Calculated properties

formula & case & theory & force pulling the MoCl fragment back toward the surface at 14.59 fs [eV/Å] & force pulling the MoCl fragment back toward the surface at 30 fs [eV/Å] & force pulling the MoCl fragment back toward the surface at 44.56 fs [eV/Å] & force pulling the MoCl fragment back toward the surface at 67.12 fs [eV/Å] & force pulling the MoCl fragment back toward the surface at 88.94 fs [eV/Å] & force pulling the MoCl fragment back toward the surface at 115.12 fs [eV/Å] \\
\hline
initially bare Mo(110), then modified (added Cl: 7.2 per nm²) & recoil ejection of MoCl from the surface, kick along the outward normal to the group MoCl as a whole with ligands that it shared with its neighbours, which has 10 Mo-Mo, 1 Mo-Cl and 2 Cl-Mo bonds to the surface and whose Mo lies 1.90 Å below the highest atom, 0.84 nm² cell at 0 K, one trajectory after a recoil of 10.42 eV & r²SCAN molecular dynamics & 4.06 & 4.49 & 2.64 & 2.23 & 2.04 & 1.77 \\